DFT results

Formula  Symmetry  Functional  Remark  Energy of mixing from Zr3O and Zr3C in the P6322 structure [meV/atom]
trigonal Zr6CO  P312  SCAN  doubtful: it includes the strain energy of another functional's geometry  -29.04